DFT results

Formula  Symmetry  System  Theory  Remark  Result
tetragonal BiLa14Mg  #123  neutral Bi(La) (site 4 of 5), 32-atom cell, from the pure elements  r²SCAN+D3(BJ)+SOC  doubtful: it includes the strain energy of another functional's geometry  defect formation enthalpy ΔHf -1.86 eV
monoclinic Na6P2SbSe7  #8  middle pair  HSE06  -  theoretical largest gap near EF 0.772 eV; theoretical E_gap (HOMO-LUMO) 0.772 eV; total magnetic moment per cell 2 Bohr magnetons; max. atomic spin moment ms 0.303 Bohr magnetons
tetragonal CoFeLaB2  #119  neutral La(Fe), 25-atom cell, from the pure elements  PBEsol  -  defect formation enthalpy ΔHf 5.41 eV
Zr3Cr8Al  P3m1  W substituting for Zr (next to 12 Cr and 4 Zr), 1 in 9  optB88-vdW  -  density of states within about 0.4 eV of the Fermi energy 1.020 states/eV per atom
tetragonal Zn4Pd5Sc  #123  (101) surface, 9.3 Å film  r2SCAN  -  ⟨dNN⟩ 2.581 Å; vertical distance between the film's topmost and bottommost nuclei 8.603 Å; minimum interatomic distance 2.501 Å
Al3V2  -  thin (100)-oriented layer, about 9 Å thick ({310} on the underlying cubic axes), with In for the outermost Al  r2SCAN  -  vacuum work function 4.10 eV
YCuOSe  P4/nmm  -  SevenNet-0 (machine-learned potential)  -  atomic volume 16.6 Å³/atom
orthorhombic CuPd2Zr  #59  (001) surface, 9.7 Å film  LDA  doubtful: it includes the strain energy of another functional's geometry  surface energy per unit area 2.09 J m-2
hexagonal Ga4Sc3Ge2  #189  (10-10) surface, 5.9 Å film  r2SCAN  -  vacuum work function 3.50 eV
SrCa2YPt  P2/m  Ba substituting for Sr, 1 in 6  TM  doubtful: it includes the strain energy of another functional's geometry  energy of substitution -0.02 eV
tetragonal Ti3HfC2N2  #99  vanadium on the titanium site (site 1 of 3), 1 in 12  PBEsol  -  energy of substitution 1.72 eV
Ta5Nb2Ni6  -  (10-11) film, about 8 Å thick (on the ordered crystal's own axes), with Mo for the outermost Nb  PBEsol  -  vacuum work function 4.53 eV